Within transition-state theory on RPBE//r2SCAN+rVV10, the reaction GeCl4(g) → GeCl3* + Cl* (dissociative adsorption) at the two atoms of one dimer (bare Si and bare Si) on Si(001)-(2×1):H surface, apart from the reacting sites (periodic surface cell, 2.36 nm²) (remark: r2SCAN+rVV10 missed its lab check on barriers) is found to have a log10 of the reaction rate per free site in s⁻¹ from the gas at 1 Torr and 400 °C of -2.9, a log10 of the reaction rate per free site in s⁻¹ from the gas at 1 Torr and 600 °C of -1.8, a log10 of the reaction rate per free site in s⁻¹ from the gas at 1 Torr and 800 °C of -1.1 and a log10 of the reaction rate per free site in s⁻¹ from the gas at 1 Torr and 1000 °C of -0.6.
the reaction Al(N(CH3)2)F2* → AlF2* + N(CH3)2* on Al-terminated Al3Ti(110) was studied in harmonic transition-state theory on RPBE//rev-vdW-DF2, where its lg(k_fwd/s⁻¹) at 200 °C equals 3.8, its lg(k_fwd/s⁻¹) at 300 °C equals 5.4, its lg(k_fwd/s⁻¹) at 400 °C equals 6.6, its lg(k_rev/s⁻¹) at 300 °C, site-normalised, unit coverages equals 7.9 and its log10 of the reactive sticking coefficient at 300 °C equals -0.3.
Within scalar-relativistic r2SCAN, a free pair of neutral carbon and antimony atoms (different orbitals for different spins, lowest state found) is found to have a ⟨S²⟩(R = 1.1 Å) of 0.76, a ⟨S²⟩(R = 1.2 Å) of 0.76, a ⟨S²⟩(R = 1.3 Å) of 0.76, a ⟨S²⟩(R = 1.4 Å) of 0.77, a ⟨S²⟩(R = 1.5 Å) of 0.78 and a ⟨S²⟩(R = 1.6 Å) of 0.79.
the 180° domain wall on (11-20) in wurtzite MgTe (the armchair inversion boundary, at -3% biaxial strain across the polar axis) was studied in r²SCAN (remark: not checked against measurements), where its domain wall energy density equals 100.5 mJ/m², its areal energy barrier for rigid domain-wall motion by one step equals 107.0 mJ/m² and its ΔP between the adjacent domains equals 95.0 μC/cm2.
A Zn atom (bonded to 5 O; 2.48 Å from the defect) at interstitial H (charge +1; as a hydroxyl; nearest metals Zn at 2.5 Å, Ga at 2.6 Å, In at 2.6 Å, Zn at 2.9 Å and In at 3.1 Å) in melt-quenched amorphous InGaZnO₄ (quench rate 270 K/ps) was studied in HSE06 on r2SCAN geometries (remark: such values missed their lab check; a learned potential made the glass), where its ⁶⁷Zn C_Q equals -8.0 MHz.
SiH₂Cl₂ on low-cristobalite SiO₂(101) with OSiMe3 and OH densities of 2.4 and 2.4 per nm², respectively (molecular adsorption, coverage 0.61 nm⁻²) was studied in ωB97M-V//r2SCAN+rVV10 (remark: not checked against measurements; distant slab atoms move, so it may depend on the cell's size; one of several forms of this termination), where its electronic adsorption energy ΔE_ads, exothermic negative equals -0.56 eV.
A Hf monovacancy in HfO₄Si [I4₁/amd, #141] (net spin moment: 0 μB for charge -2, 1 μB for charge -3) was studied in r²SCAN (remark: a lower electronic state was found; one charge is never the lowest (negative U); less sure for a partly filled level; such values missed their lab check), where its structural relaxation energy of the q = -2 state from the atomic positions of the q = -3 state equals 0.77 eV and its structural relaxation energy of the q = -3 state from the atomic positions of the q = -2 state equals 4.53 eV.
Within optB88-vdW on rev-vdW-DF2 geometries, an ordered monolayer of the thiol C12H23F3S (R-SH → RS* + ½ H2, R = 12,12,12-trifluorododecyl) on clean Ru(0001) (3.17 molecules per square nanometre, with 1 in the computational cell) (remark: this kind of calculation missed its lab check; such changes were mostly too negative; noisy by about 0.05 eV) is found to have a change in work function after coating (Δφ) of -0.24 eV.
an adlayer of atomic Cl on Si-terminated hexagonal MoSi2(10-11) (1.07 nm² cell) was studied in optB88-vdW//rev-vdW-DF2 (remark: not checked against measurements; the surface itself rearranges; may be far too high, as forms that rebuild the surface were set aside), where its average formation energy per adsorbate at a coverage of 11.2 nm⁻², relative to gas-phase Cl₂ equals -1.67 eV, its average formation energy per adsorbate at a coverage of 12.2 nm⁻², relative to gas-phase Cl₂ equals -1.62 eV and its average formation energy per adsorbate at a coverage of 14.1 nm⁻², relative to gas-phase Cl₂ equals -1.39 eV.
Within transition-state theory on r2SCAN+rVV10, the ligand transfer F* + Si(CH3)4 → CH3* + SiF(CH3)3, which hands CH3 to a top Hf atom (originally bonded to 5 F and 1 O) on am-HfO₂ with 6.7 F per nm² of surface (1.19 nm^2 surface supercell) (remark: this method missed its lab check on barriers; one patch of a glass that a learned potential made; the surface is metastable, as it has a lower form) is found to have a common logarithm of the elementary-step rate constant in s⁻¹ at 150 °C, referenced to the adsorbed state of -11.3, a common logarithm of the elementary-step rate constant in s⁻¹ at 250 °C, referenced to the adsorbed state of -6.9 and a common logarithm of the elementary-step rate constant in s⁻¹ at 350 °C, referenced to the adsorbed state of -3.9.
GaAs (F-43m) with Si on 3.7% of the Ga sites (8.1×10²⁰ cm⁻³) (periodic array of neutral dopants, at the undoped r2SCAN lattice, no spin-orbit coupling) was studied in TASK on r2SCAN geometries (remark: the same calculation in HSE06 missed its lab check), where its ΔEBM (pristine host, rigid-band model, equal electron density) equals 0.763 eV, its rigid-band electron optical effective mass of the undoped host at equal carrier density equals 0.214 m_e and its bare plasma energy for the same number of electrons in the rigid bands of the undoped host equals 2.29 eV.
Within r²SCAN, a Ga atom (neighbours O at 1.85, 1.91, 1.93 and 2.06 Å; H at 1.63 Å; nearest metal Ga at 2.92 Å; 1.63 Å from the defect) at an O vacancy holding two H (charge +2; as one H on metal and a hydroxyl; the missing O was bonded to 3 Ga; nearest metals Ga at 1.8 Å, Ga at 1.9 Å, Ga at 2.2 Å, Ga at 2.8 Å and Ga at 2.9 Å) in Ga₂O₃ with an amorphous structure (remark: such values missed their lab check; a learned potential made the glass) is found to have a ⁷¹Ga quadrupolar coupling constant C_Q of -11.5 MHz and an EFG tensor asymmetry of 0.47.
removal of one neutral chlorine atom from gaseous AlCl₃(C₂H₄)⁻ to leave AlCl₂(C₂H₄)⁻ was studied in ωB97M-V//ωB97X-D3(BJ) (remark: not checked against measurements), where its D(0 K) equals 4.15 eV.
Within r²SCAN, a H interstitial defect adjacent to an O interstitial defect in β-N₄Si₃ (in the q = +1 charge state) (remark: such values missed their lab check) is found to have an initial-state N 1s core-level binding energy shift relative to the pristine crystal for an atom 1.7 Å from the defect center of 4.05 eV, an initial-state N 1s core-level binding energy shift relative to the pristine crystal for an atom 2.3 Å from the defect center of 0.90 eV, an initial-state N 1s core-level binding energy shift relative to the pristine crystal for an atom 2.6 Å from the defect center of 0.50 eV, an initial-state N 1s core-level binding energy shift relative to the pristine crystal for an atom 2.7 Å from the defect center of 0.52 eV, an initial-state N 1s core-level binding energy shift relative to the pristine crystal for an atom 2.8 Å from the defect center of 0.57 eV and an initial-state N 1s core-level binding energy shift relative to the pristine crystal for an atom 2.9 Å from the defect center of 0.36 eV.
splitting of Si(OSiH₃)₂(CH₃)–OSiH₃ (a cluster mimicking low-k organosilica) at the Si–O bond by H₂PO₄⁻ under aqueous conditions (associative attack at 1 molar etchant, with 3 more water molecules included explicitly) was studied in r2SCAN-D4/SMD//B3LYP-D4 (remark: this method missed its lab check), where its Gibbs free energy of the reactant complex relative to the separated reactants at 25 °C equals 24.0 kJ/mol, its relative Gibbs energy of TS1 (Si-O formation, 25 °C, separated reactants taken as zero) equals 66.5 kJ/mol, its G_rel of the intermediate (adduct, 25 °C, separated reactants as reference) equals 55.6 kJ/mol, its G_rel of transition state 2 (H transfer and Si–O bond rupture, 25 °C, zero at the isolated reactants) equals 69.0 kJ/mol and its Gibbs energy ΔG of the post-reactive complex relative to the reactants at infinite separation (25 °C) equals 18.3 kJ/mol.
the gas-phase dissociative electron attachment e⁻ + MoCl5(NMe3) → MoCl4(NMe3)⁻ + Cl was studied in PBE0-D3(BJ)//ωB97X-D3(BJ) (remark: not checked against measurements), where its Eth (thermochemical, 0 K) equals -0.86 eV.
Si-terminated fluorite NiSi2(111) with 8.0 F atoms per nm², deposited at random and annealed (mean of 2 samples, cut with its top layer 0.78 Å above the next (Ni) layer, 151 Å² surface cell) was studied in r²SCAN (remark: not checked against measurements), where its share of surface-reflected electrons that conserve k∥ equals 0.69 and its share of reflected electrons that change band equals 0.33.
Within r2SCAN on HSE06 geometries, an O monovacancy in monoclinic O₂Zr (charge -1, spin 1/2, on the O site with 4 Zr at a mean 2.21 Å, about C1 symmetry, nucleus: Zr with 6 O at 2.10 to 2.29 Å, with the most spin) (remark: hardly checked against measurements for such a metal; much of the isotropic part may be the PAW potential's error; the isotropic part is numerically unsure by about 3 MHz; the orbital term is left out, and may be large; the isotropic part lacks core polarization; in a test radical the isotropic part was over 25% off the all-electron value) is found to have a ⁹¹Zr isotropic hyperfine coupling constant of 24.0 MHz.
An In atom (bonded to 5 O; 2.91 Å from the defect) at interstitial H (charge -1; as H on metal; nearest metals Zn at 1.7 Å, In at 1.9 Å, Zn at 2.5 Å, In at 2.9 Å and Zn at 3.2 Å) in amorphous 1:1:4 indium-gallium-zinc oxide was studied in HSE06 on r2SCAN geometries (remark: such values missed their lab check, which had only other elements; a learned potential made the glass; usually not the lowest form at this charge), where its ¹¹⁵In quadrupole coupling C_Q (eQV_zz/h) equals 107 MHz.
SiHMe3 adsorbed on bare C54-TiSi2(001) (coverage 0.64 per nm², intact) was studied in r2SCAN+rVV10 (remark: the thin slab distorts; the surface is metastable, as it has a lower form; at best metastable, as a reacted form is lower in r2SCAN+rVV10), where its surface preparation energy (distortion to the adsorption geometry) equals 0.01 eV, its adsorbate strain energy (distortion/interaction analysis) equals 0.05 eV, its interaction energy between the distorted adsorbate and distorted surface equals -0.95 eV and its dispersion component of the adsorption energy from the nonlocal correlation functional equals -0.32 eV.
The reaction MoOCl4 → MoCl4* + O* on bare Ta(110) (1.23 nm² cell) was studied in optB88-vdW//r2SCAN+rVV10 (remark: not checked against measurements), where its ΔEr for forming the adsorbed products from the non-interacting reactants equals -7.96 eV.
Within r²SCAN, tetragonal P42/nmc ZrO₂ with Sc substituting 18.8% of the cation sites and charge-compensating vacancies on 4.69% of the O sites (0 GPa, Zr₂₆Sc₆O₆₁ quasirandom supercell, single configuration) (remark: not checked against measurements) is found to have a shortest edge length of the pseudo-cubic unit cell of 5.086 Å, a middle pseudocubic lattice parameter of 5.089 Å and a longest pseudocubic axis of 5.120 Å.
Within ωB97M-V/SMD//B3LYP-D4, the Zr-N bond-breaking reaction in wet etching of an oxidized zirconium nitride surface (modeled as the cluster Zr(OH)₃-NHZr(OH)₃) by aqueous H₃PO₄ (3 additional explicit water molecules, 1 M etchant, pathway in which the metal first binds the incoming group) (remark: this method missed its lab check; rough, as its top isn't a saddle; the metal has fewer neighbors than in many solids, so may react far more easily than its film; the metal may hold too few waters; ωB97M-V's barriers on metals are below measured ones; forms with a further bridge, which can be much lower, were left out) is found to have a gas-phase electronic term ΔE‡_gas of the Gibbs energy of activation at 25 °C of 102.2 kJ/mol, a solvation contribution to the Gibbs free energy of activation (implicit solvent, 25 °C) of -37.7 kJ/mol, a ΔZPE term of the free-energy barrier ΔG‡ at 25 °C of -5.6 kJ/mol, a thermal contribution to the activation enthalpy (excluding zero-point energy) at 25 °C of -1.7 kJ/mol and a −TΔ‡S (25 °C) of 4.8 kJ/mol.
interstitial N in a stack of amorphous SiO2 between Ru(0001) electrodes with 1.1 more O per nm² (1.0 Å from the electrode's outer plane at interface 1, 10.5×10¹³ per cm²) was studied in r²SCAN (remark: one site in one model; not checked against measurements), where its E_f(EF,electrode) relative to molecular N₂ equals -1.38 eV.
an N dangling bond (backed by three Si) near the interface of Si3N4 on Si(111) (5.2 Å into the amorphous Si3N4 from interface 1, total charge 0, reaction: N• + H2 → N-H + H) was studied in HSE06 (remark: one path at one site in one model; not checked against measurements), where its back-reaction barrier, Eb,rev equals 0.32 eV.
Within harmonic transition-state theory on RPBE//rev-vdW-DF2, the reaction NiCl* → Ni* + Cl* on Ni-terminated δ-Ni2Si(100) (axes b < a < c) is found to have a lg(k_fwd/s⁻¹) at 200 °C of 10.4, a lg(k_fwd/s⁻¹) at 300 °C of 10.7, a lg(k_fwd/s⁻¹) at 400 °C of 11.0 and a lg(k_rev/s⁻¹) at 300 °C, site-normalised, unit coverages of 11.4.
Within r2SCAN+rVV10, the reaction Si(nPr)(OMe)3 → Si(nPr)(OMe)2* + OMe* (Si(nPr)(OMe)3 = trimethoxy(propyl)silane) on clean Cu(111) (simulation cell cross-section 1.48 nm²) (remark: not checked against measurements) is found to have an adsorbed-product state energy with respect to the isolated reactants (with annealing of the surface) of -0.55 eV.
Within PBE0-D3(BJ), the gas-phase reaction SbH2Me → SbH2 + Me is found to have a length of the Sb-C bond to the dissociating ligand before dissociation of 2.161 Å, a total Mayer-Wiberg bond order to the leaving ligand of 0.98, a relaxed force constant of the breaking bond of 206 N/m, a net Bader charge on the leaving group in the reactant of -0.32 e and a bond snapping energy (electronic, unrelaxed fragments) of 282 kJ/mol.
B₂H₆ on an initially clean (010) face of NiSi, orthorhombic Pnma cell, shortest axis b (molecular adsorption, coverage 0.89 nm⁻²) was studied in r2SCAN+rVV10 (remark: not checked against measurements; the thin slab distorts; the surface is metastable, as it has a lower form; at best metastable, as a reacted form is lower in r2SCAN+rVV10; a bond of the surface opens), where its electronic adsorption energy ΔE_ads, exothermic negative equals -0.86 eV.
Within r²SCAN, polar orthorhombic (Pca21) ZrO2 with Gd on 6.25% of the cation sites and compensating vacancies on 1.56% of the O sites ((001) film at +3% biaxial strain, one quasi-random Zr30Gd2O63 cell) (remark: not checked against measurements) is found to have a ⟨ε^S⟩, static relative permittivity of 31.8, a film k value (static, out-of-plane, fixed strain) of 35.6, an ε∞ (mean) of 4.92, a static dielectric constant along the long a axis at fixed strain of 22.6, an εb at fixed strain (static) of 37.1 and a static dielectric tensor component ε33 at fixed strain, with 3 along the polar axis c of 35.6.
Tl_Al at the (111) intrinsic stacking fault in AlSb (aluminum antimonide) [F-43m, #216] (in the q = 0 charge state) was studied in r2SCAN (VASP), where its thallium Bader net charge at the nearest site to the fault plane equals 0.2 e, its d_min(Tl–Sb) at the site closest to the fault plane equals 2.847 Å, its Tl off-site displacement (site nearest the fault plane) equals 0.02 Å, its Bader charge on Tl in the bulk-like region far from the fault equals 0.1 e, its minimum Tl–Sb distance far from the fault plane equals 2.840 Å and its off-site shift Δr(Tl) at a site remote from the fault equals 0.00 Å.
the gas-phase ligand exchange MoF5 + AlH3 → MoHF4 + AlH2F was studied in PW6B95-D3(BJ)//ωB97X-D3(BJ) (remark: not checked against measurements), where its reaction enthalpy ΔHr (298 K) equals -99.1 kJ/mol.